First-principles data

* orthorhombic Hg2 Se2 Te1 Zn1 in Cmc2_1: Stillinger-Weber (force field) shear modulus (Hill average) 21.02 GPa, Young's modulus (Hill average) 55.91 GPa, highest zone-centre vibration of the computed cell 295.7 cm⁻¹, Poisson's ratio (Hill average) 0.330, longitudinal speed of sound in a polycrystal 3.345 km/s, transverse speed of sound in a polycrystal 1.684 km/s
* Ru2Pt3 in R-3m: SevenNet-0 (machine-learned potential) shear modulus (Hill average) 65.33 GPa, Young's modulus (Hill average) 180.3 GPa, elastic constant C11 368.6 GPa, elastic constant C12 200.2 GPa, elastic constant C13 182.8 GPa, elastic constant C33 375.9 GPa
* orthorhombic Ag1 As2 Cu1 S2 in Pmc2_1, 1/1 SL: PET-OMAD-S (machine-learned potential) shear modulus (Hill average) 19.28 GPa, Young's modulus (Hill average) 52.58 GPa, highest zone-centre vibration of the computed cell 364.2 cm⁻¹, Poisson's ratio (Hill average) 0.364, longitudinal speed of sound in a polycrystal 4.187 km/s, transverse speed of sound in a polycrystal 1.937 km/s
* monoclinic Al1 Co2 Fe1 Ga1 Hf1 Ir2 in Pm, 2/2 SL: MACE-MPA-0 (machine-learned potential) shear modulus (Hill average) 63.45 GPa, Young's modulus (Hill average) 173.0 GPa, Poisson's ratio (Hill average) 0.363, longitudinal speed of sound in a polycrystal 4.872 km/s, transverse speed of sound in a polycrystal 2.260 km/s, elastic Debye temperature 315.0 K
* tetragonal Ge1 Si1 V2 Zr2 in P4mm: SevenNet-0 (machine-learned potential) shear modulus (Hill average) 39.47 GPa, Young's modulus (Hill average) 109.6 GPa, elastic constant C11 179.4 GPa, elastic constant C12 157.8 GPa, elastic constant C13 139.2 GPa, elastic constant C33 249.4 GPa
* tetragonal Ce1 La1 Pt8 in P4/mmm, 1/1 SL: SevenNet-l3i5 (machine-learned potential) shear modulus (Hill average) 29.51 GPa, Young's modulus (Hill average) 83.54 GPa, Poisson's ratio (Hill average) 0.415, longitudinal speed of sound in a polycrystal 3.600 km/s, transverse speed of sound in a polycrystal 1.369 km/s, elastic Debye temperature 172.1 K
* orthorhombic Al1 Hf1 N1 Ti2 in Cmcm: PET-OMat-S (machine-learned potential) shear modulus (Hill average) 95.32 GPa, Young's modulus (Hill average) 233.2 GPa, highest zone-centre vibration of the computed cell 569.3 cm⁻¹, Poisson's ratio (Hill average) 0.223, longitudinal speed of sound in a polycrystal 6.175 km/s, transverse speed of sound in a polycrystal 3.687 km/s
* monoclinic Ge3 Pt4 Si1 Ta2 Zr2 in Pm, 1/1 SL: PET-OMAD-S (machine-learned potential) shear modulus (Hill average) 68.76 GPa, Young's modulus (Hill average) 184.1 GPa, highest zone-centre vibration of the computed cell 388.8 cm⁻¹, Poisson's ratio (Hill average) 0.339, longitudinal speed of sound in a polycrystal 4.554 km/s, transverse speed of sound in a polycrystal 2.249 km/s